Computed values

Si: silicon with 1 As, 2 N and 1 H added, in charge state +1, structure e99c95
functional: r2SCAN
energy from the start: -0.87 eV